Calculated properties

1. tetragonal RuNi$_{4}$Al$_{5}$ (P4/m), v$_{\mathrm{Al}}^{0}$ (8-fold site), 30-atom supercell, elemental reference states: PET-OMat-S (machine-learned potential) formation energy 2.47 eV
2. trigonal GaAl$_{3}$P$_{2}$As$_{2}$ (P3m1), As$_{\mathrm{P}}^{0}$ (next to 4 Al), 32-atom supercell, elemental reference states: r2SCAN+D4 formation energy 0.24 eV
3. monoclinic Pt$_{7}$Ag$_{5}$ (P2/m), v$_{\mathrm{Pt}}^{0}$ (next to 7 Ag and 5 Pt), 24-atom simulation cell, Pt-rich chemical potentials: DFT (PBEsol) formation energy 1.02 eV
4. monoclinic Sn$_{2}$Ge$_{3}$SeTe$_{4}$ (Cm), Ge$_{\mathrm{Te}}^{0}$ (site 4 of 4), 30-atom supercell, elemental reference states: DFT-LDA (remark: doubtful: it includes the strain energy of another functional's geometry) formation energy 1.61 eV
5. monoclinic RbAg$_{3}$Se$_{2}$ (C2/m), Ag$_{\mathrm{Se}}^{0}$ (site 1 of 2), 36-atom supercell, elemental reference states: r2SCAN meta-GGA formation energy 2.44 eV
6. orthorhombic Ti$_{3}$Pt$_{3}$Ge$_{2}$Si (Imm2), Ge$_{\mathrm{Ti}}^{0}$ (site 1 of 2), 36-atom supercell, elemental reference states: HSE06 hybrid DFT (remark: doubtful: it includes the strain energy of another functional's geometry) formation energy 2.58 eV
7. monoclinic Cd$_{4}$ZnTe$_{5}$ (Cm), v$_{\mathrm{Cd}}^{0}$ (site 4 of 4), 30-atom supercell, elemental reference states: AM05 (remark: doubtful: it includes the strain energy of another functional's geometry) formation energy 2.52 eV
8. cubic Li$_{2}$MgSi (F-43m), v$_{\mathrm{Li}}^{0}$ (next to 4 Li and 4 Mg), 64-atom supercell, elemental reference states: DFT (PBEsol) formation energy 0.02 eV
9. orthorhombic Ti$_{2}$VMo$_{5}$N$_{4}$ (Pmm2), Va$_{\mathrm{N}}^{0}$ (next to 5 Mo and 1 V), 24-atom supercell, elemental reference states: HSE06 hybrid DFT (remark: doubtful: it includes the strain energy of another functional's geometry) formation energy 1.19 eV
10. trigonal Hf$_{3}$Zr$_{3}$MnSn$_{2}$ (P31m), Mn$_{\mathrm{Zr}}^{0}$, 27-atom supercell, elemental reference states: DFT (PBEsol) formation energy 1.51 eV
11. Ca5P3H (P63/mcm), neutral H vacancy, 36-atom cell, from the pure elements: PET-OMat-S (machine-learned potential) formation energy 1.09 eV
12. tetragonal Ta$_{3}$Pd$_{2}$ (I4/mmm), v$_{\mathrm{Ta}}^{0}$ (next to 5 Pd and 9 Ta), 25-atom simulation cell, Pd-rich chemical potentials: HSE06 hybrid DFT (remark: doubtful: it includes the strain energy of another functional's geometry) formation energy 2.71 eV